Calculated properties

| crystal | symmetry | case | method | remark | result |
|---|---|---|---|---|---|
| AuAlC2N4 | C2/m | - | PBE | - | mean electron effective mass 0.73 electron masses |
| hexagonal Na3Sb | P63/mmc | (0001) surface, 9.5 Å film | PBEsol | doubtful: it includes the strain energy of another functional's geometry | surface energy 0.28 J/m² |
| ordered AlAs₀.₅P₀.₅ | #156 | neutral vacancy on the aluminum sublattice (V_Al) (next to 3 As and 1 P), 32-atom cell, from the pure elements | PBEsol | doubtful: it includes the strain energy of another functional's geometry | formation energy 3.70 eV |
| TlGeI₃ | #63 | neutral vacancy on the iodine sublattice (V_I) (site 2 of 2), 30-atom cell | PBEsol | doubtful | net spin moment of the cell 0.467 μB; largest spin moment on one atom 0.083 μB |
| HfSnSi₂O₈ | #119 | neutral vacancy on the silicon sublattice (V_Si) (site 2 of 2), 36-atom cell | RPBE | - | net spin moment of the cell 4 μB; largest spin moment on one atom 0.803 μB |
| SnSi4Ge4C | Cm | - | PET-OMAD-S (machine-learned potential) | - | bulk modulus 83 GPa |
| lithium hexafluoromanganate(IV) (Li₂MnF₆) | #136 | - | TPSS | - | largest spin moment on one atom 2.667 μB |
| Nb₂CTe(1 0 0) surface | #44 | 8.0 Å film | PBE | - | density of states within about 0.2 eV of the Fermi level 0.598 states/eV per atom |
| ordered MoSSe₀.₅Te₀.₅ | #156 | bismuth atom occupying a selenium lattice site (Bi_Se), 1 in 4 | PBE+D3(BJ) | doubtful | net spin moment of the cell 0.369 μB; largest spin moment on one atom 0.047 μB |
| A15 Nb₃Pb | - | antimony atom occupying a lead lattice site (Sb_Pb), 1 in 8 | r²SCAN | - | density of states within about 0.4 eV of the Fermi level 1.052 states/eV per atom |
| LuAlTa₂O₈ | #71 | - | PBEsol | doubtful: the cell and its end members may not have kept one structure | energy of mixing from AlTaO4 and LuTaO4 in the Cmmm structure 10.05 meV/atom |
| sodium chromite (NaCrO₂) | #12 | neutral chromium-on-sodium antisite (Cr_Na), 32-atom cell | PBEsol | - | mean outward shift of the defect site's first shell of neighbours -0.028 Å; largest shift of a host atom 0.041 Å |
| rutile vanadium dioxide | - | bismuth atom occupying a vanadium lattice site (Bi_V), 1 in 8 | r²SCAN | doubtful: two programs disagree under PBEsol | substitution energy 5.42 eV |
| CrNiTe₂ | - | film, in (112̄0) orientation,, about 8 Å thick | LDA | - | net magnetic moment 0.68 μB per atom |
| ZrSeTe | #156 | isolated sheet, 1 layer | r²SCAN | - | work function 4.93 eV |
| NbZrN2 | P-6m2 | C substituting for N, 1 in 18 | r²SCAN | - | density of states within about 0.4 eV of the Fermi level 0.379 states/eV per atom |
| Al₄B₄N₄As₃P | #187 | - | LDA | doubtful: it includes the strain energy of another functional's geometry | energy of mixing from AlBNAs and AlBNP in the P-6m2 structure -3.453 meV/atom |
| Ni2Ge | P63/mmc | (10-10) surface, 6.9 Å film | PBEsol | - | mean distance to the nearest neighbour 2.339 Å; distance between the film's outermost nuclei 5.746 Å; shortest distance between two atoms 2.230 Å |
| ordered InAs₀.₅Sb₀.₅(112̄0) surface | #156 | 6.8 Å film | PET-OMat-S (machine-learned potential) | - | surface energy 0.34 J/m² |
| ordered AlSb₀.₂₅As₀.₅P₀.₂₅ | #111 | - | PET-OMat-S+D3(BJ) (machine-learned potential) | - | bulk modulus 71 GPa |
| MoNi | P4/nmm | (100) surface, 11.0 Å film | PBE | - | work function 4.09 eV |
| PbVSe₃ | #194 | - | PET-OMat-S (machine-learned potential) | - | volume 23.8 Å³ per atom |
| Ge2Sb2Te5 | Cm | (010) surface, 12.0 Å film | PBEsol | - | electron affinity 4.19 eV |
| Ga₃As₂Sb | #119 | - | HSEsol | - | computed smallest direct gap 0.771 eV |
| B6P | R-3m | neutral B vacancy (next to 5 B and 1 P), 28-atom cell, P-rich | PBEsol | doubtful: it includes the strain energy of another functional's geometry | formation energy 4.64 eV |
| ordered Sn₀.₅Ge₀.₅Te₀.₂₅Se₁.₇₅ | - | isolated sheet | HSE06 | doubtful | ionization potential 6.11 eV |
| ordered NbS₀.₇₅SeTe₀.₂₅ | #8 | - | HSE06 | - | computed band gap 0.00 eV |
| Fe₇Co₅NiPt | #38 | - | optB88-vdW | - | density of states within about 0.4 eV of the Fermi level 0.946 states/eV per atom; spin polarisation near the Fermi level -63.35 %; largest spin moment on one atom 2.773 μB |
| La₃ScGe₃(112̄0) surface | #187 | 11.7 Å film | PBE | - | mean distance to the nearest neighbour 2.889 Å; distance between the film's outermost nuclei 9.851 Å; shortest distance between two atoms 2.656 Å |
| half-Heusler ScPdSb(1 1 0) surface | - | 8.9 Å film | PBEsol | - | mean distance to the nearest neighbour 2.646 Å; distance between the film's outermost nuclei 6.937 Å; shortest distance between two atoms 2.560 Å |
| HfSnS2Se2 | Pm | sheet, 1 layer | PET-OMat-S+D3(BJ) (machine-learned potential) | - | cleavage energy 0.34 J/m² |
| MnFeNi | P3m1 | (11-20) surface, 6.1 Å film | r²SCAN | doubtful | density of states within about 0.2 eV of the Fermi level 1.451 states/eV per atom |